DFT (r2SCAN) predicts that a Ga vacancy near the interface of SiO2 on GaN(1-100) (3.4 Å into the GaN from interface 2, at a site bonded to 4 N) (remark: one site in one model; a metastable level in HSE06; the defect moves or rebonds away from this site; a broken-symmetry spin state; the same calculation in HSE06 missed its lab check) has an ε(+2/+1) − E_VBM, GaN of 0.20 eV.